Computed values

1. (110)-oriented Sc4Y surface (I4/mmm), 7.0 Å film: rMS-RPBEl N(E) within ~0.2 eV of EF 2.248 states/eV per atom